## ilmenite-type CaSnO3, [1-100]–[11-20] shear strain: +0.75%
r2SCAN results
E_onset (α = 10 μm⁻¹): 4.714 eV
reflectance (589 nm): 9.976 %
real refractive index (589 nm): 1.923
extinction coefficient k at 589 nm: 0.000
real refractive index (193 nm): 2.080
extinction coefficient k at 193 nm: 0.436

## Sn2P3O10 (space group Cm)
vdW-DF-C09 results
computed energy band gap: 0.0 eV

## C4H4O2 (space group P21), at p = 1.5 GPa
LDA results
me*: 1.70 m_e

## MnH2 (manganese hydride) (space group I4/mmm), at p = 10 GPa
PBEsol results
remark: not the ground state
density of states N(E) averaged over approximately EF ± 0.4 eV: 0.830 states/eV per atom
largest atomic spin magnetic moment: 0.000 Bohr magnetons